| Compound | Symmetry | System | Method | Remark | Result |
|---|---|---|---|---|---|
| rhombohedral O3 Ta2 | R-3 | - | GGA-PBEsol | - | hole mass (harmonic mean over directions) 3.243 m_e |
| monoclinic S3 Te1 W2 | P2/m | free-standing 2D crystal, 2L | TASK | - | hole mass (harmonic mean over directions) 1.744 m_e |
| Al6P2As3Sb | Pmm2 | - | SCAN+rVV10 | - | hole mass (harmonic mean over directions) 0.311 m_e |
| trigonal As1 Ba1 O6 Sb1 | P312 | - | r²SCAN+rVV10 | doubtful | hole mass (harmonic mean over directions) 3.079 m_e |
| monoclinic As1 S2 | C2 | free-standing 2D crystal, 3L | rVV10 | - | hole mass (harmonic mean over directions) 0.408 m_e |
| trigonal Ba3 O9 Sr1 Ta2 | P-3m1 | - | vdW-DF-C09 | doubtful: the result may have an error that comes from the set-up or the analysis | hole mass (harmonic mean over directions) 1.556 m_e |
| hexagonal Cl1 Hg4 I1 N2 | P6_3/mmc | - | GGA-PBEsol | doubtful | hole mass (harmonic mean over directions) 0.794 m_e |
| orthorhombic O8 Si1 Sn3 | Immm | - | GGA-PBEsol | - | hole mass (harmonic mean over directions) 1.376 m_e; shear modulus (Hill average) 90.27 GPa; Young's modulus (Hill average) 236.1 GPa; Poisson's ratio (Hill average) 0.308; longitudinal speed of sound in a polycrystal 7.128 km/s; transverse speed of sound in a polycrystal 3.756 km/s |